Calculations on VN(100) [Fm3̄m] on NaTlO₂(101̄4) [R3̄m] with r2SCAN+rVV10 (remark: this method failed a lab check: work of separation) yield a work of separation W_sep of 2.29 J/m2.